r2SCAN+rVV10 predicts that the reaction Si-CH3 + NH3 → Si-NH2 + CH4 of one molecule with one Si-CH3 bond in porous organosilicate glass (SiCOH) with two methyl groups to three Si (modelled as Si27C18O45H54) (at one 1.84 Å bond picked as typical, with the attacked Si bonded to 3 O and 1 C, and the leaving C to 3 H and 1 Si at angles of 109°, 111° and 112° to the bond, at the transition state) (remark: the glass is a bond-switching model) has an atoms-in-molecules (AIM) charge on the Si undergoing attack of 3.18 e, a Bader charge of the leaving carbon of -0.51 e, an AIM charge on the nitrogen atom from the reactant molecule of -1.48 e and a Bader charge on the transferred H atom of 0.48 e.